α-cristobalite SiO2(101) surface with 4.9 single silanol groups per nm², band of the bend of OH bonded to Si (the higher in wavenumber of 2 such; one mode per cell) at the reacting site before the step Hf-O-H* + ZnEt2 → Hf-O-ZnEt* + C2H6 (earlier: HfCl4 binds at O-H and loses Cl as HCl, then H2O replaces the grafted group's Cl with OH, releasing HCl (three times)), 1.6 nm² supercell by PBEsol (remark: such values missed their lab check in r2SCAN+rVV10) => ν̃_harm 1106 cm⁻¹
beta-Si3N4 in P63/m, Si-site P adjacent to Si-site Ti, charge -2, C1 symmetry, local vibrational mode: the only one found about its light atoms, mostly of atoms other than the defect's P, in a phonon gap by PBEsol at r²SCAN's lattice (remark: its lab check passed, but had no case like this) => ν_harm 787 cm⁻¹